First-principles data

With PET-OMat-S (machine-learned potential), we obtain for tetragonal VPd (P4/nmm) (remark: without LO-TO splitting) a highest phonon wavenumber at q = 0 (without LO–TO splitting) of 258 cm-1.
With SevenNet-0 (machine-learned potential), we obtain for tetragonal CaFeO<sub>4</sub> (I4<sub>1</sub>/a) (remark: without LO-TO splitting) a highest phonon wavenumber at q = 0 (without LO–TO splitting) of 637 cm-1.
Calculations on tetragonal SrPdAl<sub>3</sub> (I4mm) (applied [001]–[110] shear of +2.25%) with HSE06 (remark: without LO-TO splitting) yield a highest phonon wavenumber at q = 0 (without LO–TO splitting) of 291 cm-1.
With GGA-PBEsol, we obtain for tetragonal KSe<sub>8</sub> (I4/mmm) (remark: without LO-TO splitting) a highest phonon wavenumber at q = 0 (without LO–TO splitting) of 344 cm-1.
Calculations on rhombohedral MgCN<sub>2</sub> (R-3m) (under biaxial strain of +2% in the (0001) plane) with GGA-PBEsol (remark: without LO-TO splitting) yield a highest phonon wavenumber at q = 0 (without LO–TO splitting) of 2125 cm-1.
With r²SCAN, we obtain for Zn₂CsBO₃Cl₂ (R32) (-1.5% biaxial strain in the (0001) plane, other dimensions held) (remark: without LO-TO splitting) a highest phonon wavenumber at q = 0 (without LO–TO splitting) of 1286 cm-1.
With HSE06+D3(BJ), we obtain for orthorhombic CuC<sub>2</sub>As<sub>3</sub> (Cmcm) (remark: without LO-TO splitting) a highest phonon wavenumber at q = 0 (without LO–TO splitting) of 1029 cm-1.
With PET-OMAD-S (machine-learned potential), we obtain for monoclinic ordered In<sub>0.5</sub>Ga<sub>0.5</sub>As<sub>0.25</sub>Sb<sub>0.25</sub>P<sub>0.5</sub> (Pm) (at 2 GPa) (remark: without LO-TO splitting) a highest phonon wavenumber at q = 0 (without LO–TO splitting) of 364 cm-1.
With r²SCAN, we obtain for MnCuZn6 (P4/mmm) (+2% biaxial strain in the (001) plane) (remark: without LO-TO splitting) a highest phonon wavenumber at q = 0 (without LO–TO splitting) of 219 cm-1.
With optB88-vdW, we obtain for monoclinic NaHTe (P2<sub>1</sub>/m) (remark: without LO-TO splitting) a highest phonon wavenumber at q = 0 (without LO–TO splitting) of 1945 cm-1.
Calculations on NiSi2 (Fm-3m) (+2.25% biaxial strain in the (110) plane, other dimensions held) with GFN1-xTB (tight binding) (remark: without LO-TO splitting) yield a highest phonon wavenumber at q = 0 (without LO–TO splitting) of 164 cm-1.
With GGA-PBEsol, we obtain for elpasolite Cs<sub>2</sub>LiYCl<sub>6</sub> (remark: without LO-TO splitting) a highest phonon wavenumber at q = 0 (without LO–TO splitting) of 281 cm-1.
With PET-OMat-S (machine-learned potential), we obtain for tetragonal Cs<sub>5</sub>AuO<sub>2</sub>Te (P4/mmm) (remark: without LO-TO splitting) a highest phonon wavenumber at q = 0 (without LO–TO splitting) of 539 cm-1.
Calculations on rhombohedral RbHg<sub>4</sub>P<sub>2</sub>Bi (R-3m) with PET-MAD-S 1.6 (machine-learned potential) (remark: without LO-TO splitting) yield a highest phonon wavenumber at q = 0 (without LO–TO splitting) of 217 cm-1.
With AM05, we obtain for L12 AuNi<sub>3</sub> (remark: without LO-TO splitting) a highest phonon wavenumber at q = 0 (without LO–TO splitting) of 258 cm-1.
With GGA-PBEsol, we obtain for trigonal LaSc<sub>2</sub>NO<sub>2</sub> (P-3m1) (remark: without LO-TO splitting) a highest phonon wavenumber at q = 0 (without LO–TO splitting) of 548 cm-1.